Calculated properties

trigonal MgBe<sub>2</sub>N<sub>2</sub> (P-3m1); HSE; heat of formation -1.1 eV atom⁻¹
monoclinic Na<sub>3</sub>Cu<sub>9</sub>Hf<sub>4</sub>Ti<sub>2</sub>O<sub>18</sub> (C2); r²SCAN; heat of formation -2.2 eV atom⁻¹
trigonal Ba<sub>2</sub>C<sub>6</sub>(CN<sub>2</sub>) (P-3m1); r²SCAN; heat of formation -0.4 eV atom⁻¹
orthorhombic Ta<sub>2</sub>V<sub>4</sub>O<sub>9</sub> (Pbcn); r²SCAN+U; heat of formation -2.7 eV atom⁻¹
orthorhombic K<sub>2</sub>MgTe<sub>2</sub> (Cmc2<sub>1</sub>); r²SCAN+rVV10; heat of formation -1.2 eV atom⁻¹
LiLaInNbN4 (I-4); r²SCAN; heat of formation -0.9 eV atom⁻¹
orthorhombic Ca<sub>2</sub>HgAsP (Cmc2<sub>1</sub>); r²SCAN; heat of formation -1.0 eV atom⁻¹
Zr3Tl (Pm-3m); r²SCAN+rVV10; heat of formation -0.2 eV atom⁻¹
orthorhombic CdIn<sub>2</sub>SiO<sub>6</sub> (Cmc2<sub>1</sub>); r²SCAN; heat of formation -2.0 eV atom⁻¹
trigonal BaPbBiAsF<sub>4</sub> (P3m1); rev-vdW-DF2; heat of formation -2.3 eV atom⁻¹
Hf2Ta2CN3 (R-3m); r²SCAN; heat of formation -1.4 eV atom⁻¹
monoclinic Sc<sub>3</sub>Al<sub>8</sub>Ge (C2/m); r²SCAN; heat of formation -0.5 eV atom⁻¹